Simulation summary

Crystal & Symmetry & Case & Theory & Result \\
\hline
orthorhombic WSiGe & Pmmn, orthorhombic & (010) face, 16.1 Å film & MACE-MPA-0 (machine-learned potential) & surface energy γ 1.65 J/m² \\
monoclinic Sc$_{2}$AlIn$_{3}$N$_{6}$ & Cm, monoclinic & - & PET-MAD-S 1.6+D3(BJ) (machine-learned potential) & shear modulus (VRH average) 57.68 GPa; aggregate Young's modulus Y (VRH) 153.4 GPa; frequency of the highest optical mode at Γ in the computed cell 650.3 cm⁻¹; mixing energy relative to ScInN$_{2}$ and AlInN$_{2}$ in the R3m structure 1.227 meV atom⁻¹; Poisson's ratio from the Hill-averaged bulk and shear moduli 0.330; polycrystalline longitudinal sound velocity 6.530 km/s \\